Calculated properties

[HSE06] Fe₄Ni₅Pd₄, film with its surfaces parallel to the (100) planes, about 9 Å thick (on the ordered crystal's own axes), with Pt for the outermost Fe: maximum local spin moment = 3.590 Bohr magnetons